Computed values

With DFT (r2SCAN), we obtain for a Si vacancy with added H near the interface of SiO2 on the polar faces of 4H-SiC (3.2 Å into the 4H-SiC from interface 1, the Si face, (0001), of 4H-SiC against SiO2) (remark: one site in one model; one charge is only metastable; the defect moves or rebonds away from this site; the same calculation in HSE06 missed its lab check) a trap energy ET − EV for the +2/+1 transition, with EV of 4H-SiC of -0.31 eV.